| Crystal | Space group | Theory | Result |
|---|---|---|---|
| La2Sc4Bi2S | Cm | MACE-MPA-0 (machine-learned potential) | volume 27.1 Å³/atom |
| monoclinic ordered ZnTe0.25S0.25Se0.5 | Cm | HSE06@PBE | theoretical band gap 1.77 eV |